PBEsol run on Al₂Co₃Fe in P4/mmm, #123 finished: magnetic moment = 0.85 μB per atom
HSE06 run on WTiSi₂O₈ in Pmm2, #25, 2:2 superlattice finished: magnetic moment = 0.00 μB per atom
PBEsol run on IrFe₃Ti₄ in P4/mmm, #123 finished: magnetic moment = 0.08 μB per atom
r2SCAN run on Ag2AlFeS4 in I-4 finished: magnetic moment = 0.62 μB per atom
r2SCAN run on Sc2Fe2CoAl in C2/m finished: magnetic moment = 0.65 μB per atom
PBEsol run on GdAl2 in Fd-3m finished: magnetic moment = 2.46 μB per atom; vs experiment: saturation moment per atom = 2.37 μB
LDA run on Ca4NiCo3 in Pmm2 finished: magnetic moment = 0.27 μB per atom
GAM run on FeNi4Pt in Amm2 finished: magnetic moment = 1.02 μB per atom